Computed values

- reaction of adsorbed AlF with adsorbed H to form adsorbed Al and adsorbed HF on Ru(0001): harmonic transition-state theory on RPBE//rev-vdW-DF2 (remark: only an estimate, as no saddle converged) log10 of the forward rate constant in s⁻¹ (200 °C, per site at unit coverages) -13.1, log10 of the forward rate constant in s⁻¹ (300 °C, per site at unit coverages) -8.3, log10 of the forward rate constant in s⁻¹ (400 °C, per site at unit coverages) -4.8, log10 of the backward rate constant in s⁻¹ (300 °C, per site at unit coverages) 13.1
- MoCl(a) → Mo(a) + Cl(a) dissociation step on the Mo(110) facet: harmonic transition-state theory on optB88-vdW//rev-vdW-DF2 (remark: the same calculation in rev-vdW-DF2 missed its lab check on barriers) log10 of the forward rate constant in s⁻¹ (200 °C) 11.7, log10 of the forward rate constant in s⁻¹ (300 °C) 11.9, log10 of the forward rate constant in s⁻¹ (400 °C) 12.0, log10 of the backward rate constant in s⁻¹ (300 °C, per site at unit coverages) 9.6